According to r2SCAN ΔSCF on r2SCAN+rVV10 geometries, a C atom (in C4H10AlO2; bonded to 3 H and C; one of 2 alike) of the adsorbed product of the step O-AlMe(OiPr)* + H2O2 → O-Al(OMe)(OiPr)* + H2O (earlier: AlMe2(OiPr) monomer binds at O-H and loses Me as CH4) on hydroxylated α-Al2O3(0001), with 15.3 bridging OH per nm² (coverage 0.73 per nm²) (remark: its lab check passed, but had no case like this; the product may have lower forms) has a core-level C 1s binding energy (from the vacuum level of the adsorbate-free surface, calibrated to one measured line) of 288.89 eV.

At the r²SCAN level, an O atom (bonded to 2 In and 1 Zn; to 3 In and 1 Zn without the defect; 2.73 Å from the defect) at an O vacancy with one H 4.4 Å away (charge -1; as H on metal; the missing O was bonded to 3 In; the metals nearest to the vacant site are In at 1.5 Å, In at 2.2 Å, Ga at 2.5 Å, In at 2.7 Å and In at 3.5 Å) in amorphous multicomponent oxide with In, Ga and Zn cations in a mole ratio of 3:1:2 (remark: not checked against measurements; a learned potential made the glass; it may ionize in a larger cell; metals trap two of the electrons, and in HSE06 such forms are almost never as stable as charge +1; includes a lasting rearrangement of the glass; without the cell's charged background, about 0.2 eV higher per unit of positive charge; with the core hole its sign may differ) shows an initial-state O 1s binding-energy shift (relative to its element's mean in the defect-free film) of -0.29 eV and an initial-state O 1s binding-energy shift (relative to the same atom without the defect) of -0.02 eV.

At the r2SCAN+rVV10 level, one Cl2 molecule in a-GeS2 (at one cell's bottleneck, in a ring of 9 Ge and 9 S atoms, centred 2.16 Å from the nearest atom of the undisturbed glass, closest contact Cl to S 3.08 Å) (remark: not checked against measurements; a learned potential made the glass; for the intact gas, which may also react with the glass; one of the path's saddles is unconfirmed, so the barrier may be too low) shows a barrier to permeation (highest point of the easiest path through the glass, relative to the free gas) of 0.23 eV, a barrier to diffusion (highest point of the easiest path through the glass, relative to the lowest site) of 0.94 eV and a zero-point correction to the barrier to permeation of 0.02 eV.

At the HSE06 on r2SCAN geometries level, an O atom (neighbours In at 2.06 Å (which has 4 O), In at 2.21 Å (6 O), In at 2.24 Å (5 O), In at 2.25 Å (6 O); 2.52 Å from the defect) at an O vacancy (charge +2; the missing O was bonded to 3 In and 1 Zn; nearest metals Zn at 2.2 Å, In at 2.4 Å, In at 2.5 Å, In at 2.6 Å and In at 3.0 Å) in amorphous multicomponent oxide with In, Ga and Zn cations in a mole ratio of 5:1:3 (remark: such values missed their lab check; a learned potential made the glass) shows a quadrupole coupling C_Q of ¹⁷O of -1.96 MHz and a field-gradient asymmetry η of 0.64.

At the r2SCAN on r2SCAN+rVV10 geometries level, the adsorbed product of the step N2H4 → NHNH2* + H* (N2H4 dissociates at a bond to H) on adsorbate-free W (110) facet (0.88 nm⁻² coverage) (remark: the product may have lower forms) shows a work function with the adsorbate of 4.01 eV.

According to r²SCAN, an O atom (bonded to 1 In, 1 Ga and 2 Zn; 2.68 Å from the defect) at an O vacancy with one H 3.5 Å away (charge -1; as H on metal; the missing O was bonded to 1 In and 2 Ga; the metals nearest to the vacant site are In at 1.5 Å, Ga at 1.7 Å, In at 2.6 Å, Ga at 2.9 Å and Ga at 3.2 Å) in amorphous multicomponent oxide with In, Ga and Zn cations in a mole ratio of 1:2:1 (remark: not checked against measurements; a learned potential made the glass; metals trap two of the electrons, and in HSE06 such forms are almost never as stable as charge +1; without the cell's charged background, about 0.2 eV higher per unit of positive charge; with the core hole its sign may differ) has an initial-state O 1s binding-energy shift (relative to its element's mean in the defect-free film) of -0.28 eV and an initial-state O 1s binding-energy shift (relative to the same atom without the defect) of -0.37 eV.

According to r²SCAN, Si diffusion along the coincidence interface of Cu(111) with Ru(0001) (matched at 13:12 surface cells, rotated by 16.1°, Ru strained by -2.7% and -2.7%) (remark: this method missed its lab check; an idealized interface) has an energy of the substitutional Si above the most stable state of Si there of 0.00 eV, an energy of the pair of substitutional Si and a vacancy on Cu sites above the most stable state of Si there of 0.68 eV and an energy of the Si interstitial or interstitialcy above the most stable state of Si there of 1.40 eV.

According to HSE06, indium-site barium in ZnInGaO4 (zinc indium gallium oxide) (R3m, No. 160) (ordered model, q = -1) (remark: its small supercell probably lowers the symmetry) has a distance from Ba to O (the 3 nearest O) of 2.48 Å, a stretching force constant between Ba and O (the 3 nearest O) of 4.8 eV/Å², a distance from Ba to O (the 4th nearest O) of 2.56 Å, a stretching force constant between Ba and O (the 4th nearest O) of 3.0 eV/Å², a distance from Ba to O (the 5th to 6th nearest O) of 2.58 Å and a stretching force constant between Ba and O (the 5th to 6th nearest O) of 2.9 eV/Å².

At the PBE0-D3(BJ) on a saddle from the learned potential OrbMol-v2 level, the gas-phase abstraction pathway from GeCl2 + GeH3 to GeCl + GeH3Cl (remark: not checked against measurements; DFT didn't confirm this saddle) shows a transition-state electronic energy relative to the separated reactants (doublet path) of -24.1 kJ/mol.

According to PBEsol + Kubo-Greenwood, Si randomly substituted for Al in Ir-Al compound IrAl (Pm-3m, No. 221) (c = 2.8/100 per lattice site, or 6% relative to Al sites only, static ions, directional average) (remark: the extrapolation to zero broadening is over 20% unsure; unreliable and perhaps mostly an artifact, as the method gives even the perfect crystal a sizable resistivity) has a residual resistivity of 5.0 μΩ cm and a residual resistivity per defect concentration of 1.8 μΩ cm per % of sites.

At the HSE06 level, a defect pair of silicon-site vanadium and a carbon interstitial in 4H-SiC (4H polytype, charge +1, spin 1, on the quasi-cubic site of Si, about C3v symmetry, nucleus: C with 3 Si at 1.85 to 1.86 Å and 1 V at 1.97 Å, 1.97 Å from the atom with the most spin, mean of 3 alike) (remark: the ground state is unsure) shows an isotropic ¹³C hyperfine coupling a of -3.00 MHz, an axial ¹³C hyperfine coupling b (A∥ = a + 2b) of 3.78 MHz, a net spin on the atom (in its Voronoi cell) of 0.067 electrons and a net p spin on the atom (in its PAW sphere) of 0.028 electrons.

At the ωB97X-D3(BJ) level, the transition state of the gas-phase abstraction Pt(CH3)2(cod) + Br → Pt(cyclo[CH2CH2CHCHCH2CHCHCH])(CH3)2 + HBr (doublet path; cod: 1,5-cyclooctadiene) shows a magnitude of the imaginary frequency of 902 cm-1, a total Hirshfeld charge on the first reactant's atoms of 0.21 e and a net spin population on the first reactant's atoms of 0.70.

According to r2SCAN+rVV10, an F atom (bonded to 3 Ta of the surface; one of 5 alike) of reacted SF6 (split into FS (on Ta) and 5 × F (on Ta)) on adsorbate-free Ta (110) facet (0.81 nm⁻² coverage) (remark: other products may be lower) has a shortest bond length F-Ta (to the surface) of 2.20 Å, a longest bond length F-Ta (to the surface) of 2.25 Å and a height above the adsorbate-free surface's top heavy atom of 1.4 Å.

At the r2SCAN-D4/SMD//B3LYP-D4 level, the breaking of the Ta-O bond in a cluster model of Ta2O5, TaO(OH)2-OTaO(OH)2, on reaction with HF in the aqueous phase (1 M etchant, 2 more waters treated explicitly, bond from the metal to the incoming group forms first) (remark: this method missed its lab check; includes the metal's uptake of water; the metal may hold too few waters; forms with a further bridge, which can be much lower, were left out) shows a Gibbs energy of the reactant complex relative to the separated reactants (25 °C) of -42.1 kJ/mol, a Gibbs energy of the intermediate relative to the separated reactants (with the bond whole and a new group other than water on the metal, 25 °C) of -99.8 kJ/mol and a Gibbs energy of the product complex relative to the separated reactants (25 °C) of -58.5 kJ/mol.

According to PBE0-D3(BJ)//ωB97X-D3(BJ), the gas-phase dissociative electron attachment e⁻ + WCl4(OiPr)2 → WCl4(OiPr)⁻ + OiPr (remark: not checked against measurements) has a thermochemical threshold energy at 0 K of 0.23 eV.

According to r2SCAN ΔSCF on HSE06 geometries, a Si atom (bonded to 4 O at 1.60 to 1.63 Å; 2.9 Å from the defect's centre; 4.3 Å into the amorphous SiO2 from the interface) at an O vacancy (charge +2; 1.9 Å into the amorphous SiO2 from the interface) in a stack of o-Hf0.5Zr0.5O2(100) on a-SiO2 (remark: atoms' shifts narrowly missed their lab check; one small model of the interface; the alloy is an ordered stand-in; includes a wider rearrangement of the stack; atoms move off their sites; the defect has rebonded away from its first site; the frozen core made Si's shifts 12% too large in test molecules) has a core-level Si 2p binding-energy shift (relative to the mean line inside the amorphous SiO2 without the defect) of 0.39 eV.

At the ωB97M-V//ωB97X-D3(BJ) level, the gas-phase reaction MoOCl4 + SiH3OSiOSiH3 → MoO(SiCl(OSiH3)2)Cl3 (second reactant: a molecular model of a twofold Si, which is a silylene; surface modeled: silica) shows a Eckart tunneling factor at the highest transition state (100 °C) of 1, a Eckart tunneling factor at the highest transition state (200 °C) of 1, a Eckart tunneling factor at the highest transition state (300 °C) of 1 and a Eckart tunneling factor at the highest transition state (400 °C) of 1.

According to TASK, an O vacancy with 2 La in place of 2 Hf beside it near the interface of amorphous HfO2 on amorphous SiO2 (2.7 Å into the amorphous HfO2 from interface 1) (remark: one site in one model; a metastable level in HSE06; the glass itself may hold the carrier; includes a wider rearrangement of the stack; involves a charge at which the stack's own anions bond to each other; the same calculation in HSE06 missed its lab check) has a transition level above valence band of amorphous HfO2 (+2/+1) of 0.68 eV.

At the r²SCAN level, an O atom (bonded to 2 In and 1 Ga; 3.33 Å from the defect) at an O vacancy (charge 0; the missing O was bonded to 1 In and 2 Ga; nearest metals Ga at 1.4 Å, In at 1.9 Å, Ga at 2.2 Å, In at 3.6 Å and Ga at 3.7 Å) in a-In-Ga-O (cation ratio In:Ga = 1:1) (remark: such values missed their lab check; a learned potential made the glass) shows a quadrupole coupling C_Q of ¹⁷O of 3.74 MHz and a field-gradient asymmetry η of 0.62.

At the PBEsol level, the band of the wag of SiH2 bonded to Cl and O (one mode per cell) at the reacting site after the step O-SiMe3* + SiH2Cl2 → O-SiH2Cl* + SiMe3Cl (earlier: SiMe3(NMe2) binds at O-H and loses NMe2 as HNMe2) on α-cristobalite SiO2(101) with a single-silanol density of 4.9 nm⁻² (lateral cell size 1.6 nm²) (remark: such values missed their lab check in r2SCAN+rVV10; the product may have lower forms) shows a harmonic wavenumber of 850 cm-1.

According to HSE06 ΔSCF on r2SCAN+rVV10 geometries, a surface Hf atom (bonded to 6 O, and to F of the adsorbate; 1.6 Å below the adsorbate-free surface's top heavy atom) beside reacted NF3 (split into F2N (on N) and F (on Hf)) on aminated monoclinic HfO2(001), with 3.8 bridging NH2 and 3.8 bridging OH per nm² (coverage 0.95 per nm²) (remark: its lab check passed, but had no case like this; the surface is metastable, as it has a lower form; other products may be lower; less sure for a transition metal in a compound) has a core-level Hf 4f7/2 binding-energy shift (relative to the substrate's own line) of 0.23 eV.

At the r2SCAN+rVV10 level, aniline adsorbed on Si(100)-(2×1), with one Br on each dimer atom (coverage 0.85 per nm², intact) shows a net Bader charge on the adsorbate of 0.03 e and a vacuum level shift on adsorption of 0.22 eV.

According to ωB97X-D3(BJ), the gas-phase abstraction reaction of H atoms with Ti(CH3)Cl3 to give Ti(CH2)Cl3 and H2 has a Hirshfeld charge on the Ti in the first product of 0.43 e, a H-H distance (new bond in the second product) of 0.76 Å and a H-H Mayer bond order (new bond in the second product) of 1.00.

According to PBE0-D3(BJ)/SMD//B3LYP-D4, the aqueous cleavage of the Zr-O bond of Zr(OH)2F-OZr(OH)3 (a cluster model of ZrO2) by H2O2 (keeping its O-O bond) (3 further explicit waters, etchant at 1 mol/L, a path on which the metal first binds the new group) (remark: this method missed its lab check; the change with temperature is unreliable; the metal has fewer neighbors than in many solids, so may react far more easily than its film; the metal may hold too few waters; ωB97M-V's barriers on metals are below measured ones; forms with a further bridge, which can be much lower, were left out) has a log10 of the Eyring rate per bond in s⁻¹ (80 °C, 1 mol/L of etchant) of 5.7.